DFT results

formula; symmetry; system; theory; remark; result; expt.
Cs2O8IBr; No. 119; +1% (001) biaxial strain; HSE06+BSE; -; "E_b (lowest direct exciton) 2.854 eV; energy of the lowest optically active exciton 3.185 eV"; -
SiO2 (silicon(IV) oxide); No. 72; -1.2% (010) biaxial strain; HSE06+BSE; -; "E_b (lowest direct exciton) 1.123 eV; BSE refractive index at 589 nm 1.600"; "unstrained SiO2 (amorphous, fused quartz): refractive index = 1.46 (visible); unstrained SiO2 (α-quartz, P3121): exciton binding energy = 0.6 eV (single crystal, approximate, absorption edge minus first exciton peak)"
HfZrSiGeO8; No. 119; -; HSE06+BSE; -; "E_b (lowest direct exciton) 0.664 eV; energy of the lowest optically active exciton 6.078 eV; BSE refractive index at 589 nm 2.087"; -
ZnZrF6 (zinc fluorozirconate); No. 148; uniaxial strain ε = -0.8% along [0001]; HSE06+BSE; -; "E_b (lowest direct exciton) 2.614 eV; energy of the lowest optically active exciton 6.572 eV; BSE refractive index at 589 nm 1.532"; -
NaS (disodium disulfide); No. 2; keeping the NaSe lattice; G0W0+BSE; -; "E_b (lowest direct exciton) 1.391 eV; energy of the lowest optically active exciton 2.806 eV; BSE refractive index at 589 nm 1.905"; -
BeO; I4/m; -; HSE06+BSE; -; "E_b (lowest direct exciton) 0.773 eV; energy of the lowest optically active exciton 7.579 eV; BSE refractive index at 589 nm 1.699"; "BeO (hexagonal, P63mc): refractive index = 1.72 (at 589 nm); BeO (wurtzite, P63mc): exciton binding energy = 175 meV, or 0.175 eV"
wurtzite-derived Mg2PN3; -; -; HSE06+BSE; -; "E_b (lowest direct exciton) 0.584 eV; BSE refractive index at 589 nm 2.098"; -
KN3 (potassium azide); No. 166; -; HSE06+BSE; -; "E_b (lowest direct exciton) 4.084 eV; energy of the lowest optically active exciton 4.412 eV"; -
HfTiSi2O8; No. 119; -; HSE06+BSE; -; "E_b (lowest direct exciton) 0.645 eV; energy of the lowest optically active exciton 3.872 eV; BSE refractive index at 589 nm 2.192"; -
LaHfNO2; No. 24; -; HSE06+BSE; doubtful; "E_b (lowest direct exciton) 0.368 eV; energy of the lowest optically active exciton 3.111 eV; BSE refractive index at 589 nm 2.542"; -
MgBiSbF8; No. 8; -; HSE06+BSE; -; "E_b (lowest direct exciton) 1.219 eV; energy of the lowest optically active exciton 4.825 eV; BSE refractive index at 589 nm 1.819"; -
CaSeO4; I-4; -; HSE06+BSE; -; "E_b (lowest direct exciton) 3.232 eV; energy of the lowest optically active exciton 4.748 eV; BSE refractive index at 589 nm 1.518"; -
anticotunnite dilithium oxide; -; +1.2% (001) biaxial strain; HSE06+BSE; -; "E_b (lowest direct exciton) 0.937 eV; energy of the lowest optically active exciton 6.442 eV; BSE refractive index at 589 nm 1.812"; unstrained Li2O (Fm-3m): refractive index = 1.64 (at 590 nm)
Na3HF2; No. 71; uniaxial strain ε = +1.6% along [001]; G0W0+BSE; -; "E_b (lowest direct exciton) 1.936 eV; energy of the lowest optically active exciton 7.336 eV; BSE refractive index at 589 nm 1.468"; -
H4NBr phase III; -; uniaxial strain ε = -0.75% along [100]; HSE06+BSE; -; "E_b (lowest direct exciton) 0.571 eV; energy of the lowest optically active exciton 5.131 eV; BSE refractive index at 589 nm 1.864"; unstrained H4NBr (B2, Pm-3m): refractive index = 1.7108 (at 589 nm)
Sr2LaNbO6; No. 12; -; HSE06+BSE; doubtful; "E_b (lowest direct exciton) 0.827 eV; energy of the lowest optically active exciton 4.324 eV; BSE refractive index at 589 nm 2.190"; -
langasite-type Ca3Al3Si2NbO14; -; -; HSE06+BSE; -; "E_b (lowest direct exciton) 1.613 eV; energy of the lowest optically active exciton 4.041 eV; BSE refractive index at 589 nm 1.876"; -
CsZn2BO3Cl2; R32; -1.5% biaxial strain in the (0001) plane, other dimensions held; G0W0+BSE; -; "E_b (lowest direct exciton) 1.055 eV; energy of the lowest optically active exciton 6.220 eV; BSE refractive index at 589 nm 1.610"; -
GeSiO4; I-4; -; HSE06+BSE; -; "E_b (lowest direct exciton) 1.605 eV; energy of the lowest optically active exciton 5.804 eV; BSE refractive index at 589 nm 1.590"; -
Cs2KTlCl6; No. 225; -; HSE06+BSE; -; "E_b (lowest direct exciton) 1.642 eV; energy of the lowest optically active exciton 2.582 eV"; -
ScKF4; No. 123; -; HSE06+BSE; -; "E_b (lowest direct exciton) 2.391 eV; energy of the lowest optically active exciton 5.957 eV; BSE refractive index at 589 nm 1.581"; -
NaInHfF6; No. 149; -; HSE06+BSE; -; "E_b (lowest direct exciton) 0.967 eV; energy of the lowest optically active exciton 4.338 eV; BSE refractive index at 589 nm 1.752"; -
AlBN2; No. 26; -; HSE06+BSE; -; "E_b (lowest direct exciton) 0.388 eV; energy of the lowest optically active exciton 5.655 eV; BSE refractive index at 589 nm 2.213"; -
NaMgAsO4; No. 82; external pressure of 5 GPa; HSE06+BSE; -; "E_b (lowest direct exciton) 1.739 eV; energy of the lowest optically active exciton 5.423 eV; BSE refractive index at 589 nm 1.660"; -